Formula; System; Theory; Remark; ΔE_seg, most stable site, referenced to the like site in bulk RuAl (negative for binding) [eV]
Si substituting for Al at the Σ3 (111)[1-10] symmetric tilt grain boundary in CsCl-type RuAl; 1.62 solute atoms per nm²; RPBE; "not checked against measurements; the solute's site lies off the boundary plane"; 0.05